Calculated properties

We ran PBEsol ΔSCF on r²SCAN+rVV10 geometries on a C atom (bonded to 2 H, C and Al, and to Ga of the surface) of intact adsorbed AlEt3 on clean GaN(10-10) slab (1.01 nm⁻² coverage) (remark: not checked against measurements; at best metastable, as a reacted form is lower) and found that its binding-energy shift ΔE_B of the C 1s level relative to C with 2 H, C and Al as neighbors in gaseous Et3Al is -0.01 eV.

When yttrium incorporated on the aluminum sublattice complexed with an oxygen self-interstitial in sapphire (Al₂O₃) (charge +2, spin 1, about C1 symmetry, nucleus: O with 1 O at 1.38 Å and 3 Al at 1.88 to 2.04 Å, 5.26 Å from the atom with the most spin) is calculated with DD-PBE0 on HSE06 geometries, the ¹⁷O isotropic hyperfine coupling constant is -2.39 MHz, the electron–nuclear dipolar coupling constant T for ¹⁷O (A∥ = A_iso + 2T) is -4.81 MHz, the e²qQ/h for ¹⁷O is -16.7 MHz and the net spin within the atom's Voronoi cell is 0.036 electrons.

We ran PBE0-D3(BJ)/SMD//B3LYP-D4 with no outer waters on the aqueous conversion of [Pb(HSO4)(H2O)5]⁺ (roughly octahedral, singlet, ligand bound by 1 sulfuryl O, protonated at sulfuryl O) to [Pb(HSO4)(H2O)3]⁺ (seesaw, singlet, ligand bound by 1 sulfuryl O, protonated at sulfuryl O) (balanced by liquid water; ligand, in any protonation state: sulfate) (remark: not checked against measurements) and found that its ΔG°(25 °C) is -8.8 kJ/mol.

We ran r²SCAN+rVV10 on antipolar orthorhombic (Pbca) ZrO2 with Sr on 6.25% of the cation sites and Nb on 12.5% of the cation sites (stress-free, one quasi-random Zr26Nb4Sr2O64 cell) (remark: not checked against measurements) and found that its calculated E_g (counting any defect levels) is 3.0 eV.

We ran optB86b-vdW on r²SCAN geometries on Rh migration by the vacancy mechanism in NbAl3 [I4/mmm] (on Al's site, paired with a vacancy of Al, rich limits set by the pure elements or spontaneous vacancies, ignoring other compounds) (remark: the same calculation in r2SCAN missed its lab check; diffusion in real samples may be far faster) and found that its Nb-rich activation energy for diffusion via equilibrium vacancies is 3.52 eV and its Al-rich activation energy for diffusion via equilibrium vacancies is 4.08 eV.

When monolayer AgAlP₂S₆ with a CuInP₂S₆-type structure (paraelectric phase, on the ferroelectric lattice) is calculated with LDA (remark: not checked against measurements; it has no polar well), the E − E_polar is 0.0 meV per 10-atom cell.

We ran r²SCAN molecular dynamics on the S primary knock-on atom (PKA) in MoS₂ (2H polytype, bonded to 3 Mo, 150-atom supercell at 0 K, r2SCAN+rVV10 lattice, recoil along [0.8 -1 0.2 -0.14], 60° off a bond direction, passing 1.4 Å from the S atom 2.8 Å ahead, single trajectory at 13.1 eV recoil) and found that its excess potential energy over the defect-free crystal at t = 39.86 fs is 7.26 eV, its excess potential energy over the defect-free crystal at t = 58.88 fs is 9.80 eV, its excess potential energy over the defect-free crystal at t = 89.54 fs is 10.27 eV, its excess potential energy over the defect-free crystal at t = 132.98 fs is 8.55 eV, its excess potential energy over the defect-free crystal at t = 198.81 fs is 9.79 eV and its excess potential energy over the defect-free crystal at t = 294.36 fs is 8.78 eV.

When fluorine incorporated on the oxygen sublattice complexed with titanium incorporated on the hafnium sublattice in ordered Hf₀.₅Zr₀.₅O₂ [Pc] (polar orthorhombic phase, Hf and Zr in alternate (001) planes, charge -1, spin 1, on the O site with 2 Hf and 1 Zr at a mean 2.11 Å, about C1 symmetry, nucleus: F with 1 Ti at 2.19 Å, 1 Hf at 2.23 Å, 1 Zr at 2.24 Å and 1 O at 2.47 Å, part of the defect, 2.19 Å from the atom with the most spin) is calculated with PBEsol on HSE06 geometries, the net spin within the atom's Voronoi cell is 0.032 electrons.

When the reaction Ni(acac)2(g) + 16 O3(g) → Ni(s) + 10 CO2(g) + 7 H2(g) + 16 O2(g) (acac: acetylacetonate) is calculated with RPBE//rev-vdW-DF2 (remark: this method missed its lab check, putting depositions too far uphill), the reaction energy (electronic) is -54.12 eV, the thermodynamic driving force as ΔG of reaction at 200 °C, each gas at 1 bar is -65.45 eV, the thermodynamic driving force as ΔG of reaction at 300 °C, each gas at 1 bar is -67.58 eV and the thermodynamic driving force as ΔG of reaction at 400 °C, each gas at 1 bar is -69.70 eV.

We ran BEEF-vdW on rev-vdW-DF2 geometries on an ordered monolayer of the amine C12H27N (R-NH2 → RNH2*, R = dodecyl) on uncoated rutile-phase TiO₂(110) (Γ = 3.49 molecules nm⁻², 2/cell) (remark: not checked against measurements; sensitive to the slab's thickness) and found that its per-molecule reaction energy ΔE_r (from the uncoated surface and gaseous reactant, ΔE_r < 0 favorable) is -1.34 eV.

When the reaction Zr(CH3)2Cp2* → Zr(CH3)Cp2* + CH3* on Al-terminated D023-ZrAl3(110) is calculated with harmonic transition-state theory on r²SCAN+rVV10//rev-vdW-DF2 (remark: the same calculation in rev-vdW-DF2 missed its lab check on barriers; the barrier may be too low, as DFT didn't follow the whole path; the barrier may be far too high, as the path may not begin at the reactant's lowest pose), the log10 of the forward rate constant in s⁻¹ at 200 °C is 7.4, the log10 of the forward rate constant in s⁻¹ at 300 °C is 8.5, the log10 of the forward rate constant in s⁻¹ at 400 °C is 9.2, the log10(k_rev/s⁻¹) at 300 °C, per site at unit coverages is 1.9 and the log₁₀ of the surface reaction probability per collision from the gas phase at 300 °C is -2.8.

When an O atom (bonded to 3 Ga; 2.81 Å from the defect) at interstitial H (charge -1; as H on metal; nearest metals Ga at 1.5 Å, In at 2.2 Å, Ga at 2.7 Å, Ga at 3.1 Å and Ga at 3.2 Å) in a-InGaO (In:Ga = 1:5) is calculated with r2SCAN (remark: not checked against measurements; a learned potential made the glass; usually not the lowest form at this charge; without the cell's charged background, about 0.2 eV higher per unit of positive charge; with the core hole its sign may differ), the initial-state oxygen 1s core-electron binding energy minus its mean value in the film without defects is 0.22 eV and the initial-state O 1s core-level binding energy shift relative to the same atom in the defect-free structure is -0.09 eV.

When an O atom (bonded to 1 In and 2 Ga; 2.69 Å from the defect) at an O vacancy (charge 0; the missing O was bonded to 3 In and 1 Ga; nearest metals In at 1.8 Å, In at 2.0 Å, Ga at 2.1 Å, In at 2.7 Å and Ga at 3.7 Å) in a-InGaO (In:Ga = 3:1) is calculated with r2SCAN (remark: not checked against measurements; a learned potential made the glass; it may ionize in a larger cell; with the core hole its sign may differ), the initial-state oxygen 1s core-electron binding energy minus its mean value in the film without defects is -0.25 eV and the initial-state O 1s core-level binding energy shift relative to the same atom in the defect-free structure is 0.30 eV.

When the ligand transfer F* + Si(CH3)4 → CH3* + SiF(CH3)3, which hands CH3 to a top Li atom (originally bonded to 5 F) on LiF(100) (surface area of 1.18 nm² per cell) is calculated with ωB97M-V//r²SCAN+rVV10 (remark: r2SCAN+rVV10 missed its lab check on barriers; a lower path may exist), the E(TS) − E(adsorbed state) is 2.93 eV, the E_TS relative to the separated reactants is 2.62 eV and the reverse activation barrier relative to the adsorbed products is 0.01 eV.

When the Si₂H₆* + Cl* → SiH₃SiH₂* + HCl* step on the (111) surface of NiSi, Ni/Si-terminated and precovered with 6.9 Cl per nm² (in-plane cell area 1.16 nm²) is calculated with harmonic transition-state theory on r²SCAN+rVV10//rev-vdW-DF2 (remark: the same calculation in rev-vdW-DF2 missed its lab check on clean surfaces' barriers; the surface itself rearranges), the log10(k_rev/s⁻¹) at 300 °C, per site at unit coverages is 4.0.

We ran r²SCAN ΔSCF on r²SCAN+rVV10 geometries on an O atom (in C8H19HfN2O2; bonded to C and Hf; one of 2 alike) of the adsorbed product of the step O-Hf(NEtMe)3* + AcOH → O-Hf(NEtMe)2(OAc)* + HNEtMe (earlier: Hf(NEtMe)4 binds at O-H and loses NEtMe as HNEtMe) on α-cristobalite SiO₂(101) surface with 4.9 single silanol groups per nm² (0.61 nm⁻² coverage) (remark: its lab check passed, but had no case like this; the product may have lower forms) and found that its O 1s BE (vs. E_vac of the adsorbate-free surface, one-point calibration to experiment) is 537.65 eV, its O 1s core-level shift with respect to the substrate line is -0.32 eV, its initial-state component of the O 1s binding energy shift with respect to the substrate line is -0.09 eV and its final-state (screening) contribution to the O 1s binding energy shift from the substrate line is -0.23 eV.

When AlH₂* → AlH* + H* on the Al-terminated NiAl(100) surface is calculated with harmonic transition-state theory on rev-vdW-DF2 (remark: this method missed its lab check on barriers), the log10 of the forward rate constant in s⁻¹ at 200 °C is 9.9, the log10 of the forward rate constant in s⁻¹ at 300 °C is 10.4, the log10 of the forward rate constant in s⁻¹ at 400 °C is 10.7 and the log10(k_rev/s⁻¹) at 300 °C, per site at unit coverages is 7.7.

We ran DD-PBE0 on HSE06 geometries on indium incorporated on the hafnium sublattice complexed with nitrogen incorporated on the oxygen sublattice in monoclinic HfO₂ (charge +3, spin 1/2, on the O site with 3 Hf at a mean 2.08 Å, about C1 symmetry, nucleus: N with 2 O at 1.34 to 1.37 Å and 2 Hf at 2.43 to 2.58 Å, part of the defect and with the most spin) and found that its ¹⁴N isotropic hyperfine coupling constant is 39.7 MHz, its ¹⁴N dipolar HFCC A_dip (A∥ = A_iso + 2A_dip) is 40.5 MHz, its C_Q(¹⁴N) is 4.96 MHz and its net spin within the atom's Voronoi cell is 0.652 electrons.

When the band of the bend of OH bonded to Ga (one mode per cell) at the reacting site before the step O-H* + Si2Cl6 → O-Si(SiCl3)Cl2* + HCl (SiCl3 = trichlorosilyl) on amorphous InGaZnO4 with 6.9 OH per nm² (1.2 nm² cell) is calculated with PBEsol (remark: not checked against measurements; one small patch, and a learned potential made the glass; rough, from few k-points), the sum of the two in-plane components of the infrared intensity per cell is 91 km/mol.

We ran r2SCAN on a Ga atom (with a share of the trapped electrons; neighbours O at 1.86, 1.94, 1.97 and 2.02 Å; nearest metal Ga at 2.60 Å; 1.61 Å from the defect) at an O vacancy (charge 0; the missing O was bonded to 3 Ga; nearest metals Ga at 1.4 Å, Ga at 1.6 Å, Ga at 2.0 Å, Ga at 2.8 Å and Zn at 3.1 Å) in a-GaZnO (Ga:Zn = 5:1) (remark: not checked against measurements; a learned potential made the glass; with the core hole its sign may differ) and found that its initial-state gallium 1s core-electron binding energy minus its mean value in the film without defects is -0.14 eV and its initial-state Ga 1s core-level binding energy shift relative to the same atom in the defect-free structure is 0.43 eV.

When the reaction O(surface) + 2 HBr(g) → 2 Br(surface) + H2O(g) on initially bare rutile GeO2(110), after replacing 0.9 O per nm² by 2 Br each (1.07 nm² cell) is calculated with RPBE//r²SCAN+rVV10 (remark: not checked against measurements; sensitive to the slab's thickness), the mean energy change of the reaction on going from zero to this coverage is -0.45 eV.

We ran r²SCAN+rVV10 on an orthorhombic (Pca2_1) Hf₀.₅Zr₀.₅O₂(001) ferroelectric capacitor with Ta-terminated TaN(111) electrodes at zero bias (8 cation planes thick, ordered alloy, rock-salt TaN strained to fit the film, abrupt single-domain model, polarization counted from cubic fluorite, with 1/2 H added for each outermost cation at its top interface, polarized away from the top interface, planes counted from the interface that the polarization points away from) (remark: not checked against measurements) and found that its plane-resolved DOS at E = E_F in cation plane no. 1 is 0.12 per eV per cation, its plane-resolved DOS at E = E_F in cation plane no. 2 is 0.011 per eV per cation, its plane-resolved DOS at E = E_F in cation plane no. 3 is 0.00054 per eV per cation, its plane-resolved DOS at E = E_F in cation plane no. 4 is 6.2e-05 per eV per cation, its plane-resolved DOS at E = E_F in cation plane no. 5 is 5.3e-05 per eV per cation and its plane-resolved DOS at E = E_F in cation plane no. 6 is 0.00070 per eV per cation.

We ran r²SCAN on r²SCAN+rVV10 geometries on a Cl atom (in Cl2Si; bonded to Si; one of 2 alike) of reacted SiCl2 (turned into Cl2HOSi (with OH from the slab, on Si)) on OH/H-terminated Si(100)-(2×1) (one of each per dimer, all OH on the same side of the dimer row) (0.85 nm⁻² coverage) (remark: the surface is metastable, as it has a lower form; other products may be lower) and found that its ground-state q_Bader(Cl) is -0.76 e, its Cl Bader charge (core-hole state, incl. hole charge) is 0.01 e, its number of electrons gained by the adsorbate on core-hole formation from Bader analysis, which overestimates the charge transfer is 0.48 and its initial-state ΔBE(Cl 2p3/2) range across like atoms (max − min) is 0.27 eV.

We ran one-shot HSE06 on r²SCAN+rVV10 orbitals and geometries on a free-standing (100) film of 6 cation layers cut from β (C2/m) Ga2O3 (indexed on a 12.2 × 3.0 × 5.8 Å cell, 2×1 cell, bare, doped with 2 N for O and 1 O vacancy per 35 Å² cell, dopants in the middle layers) (remark: not checked against measurements) and found that its energy of solution of nitrogen from NH₃, releasing H₂O is 2.031 eV per N.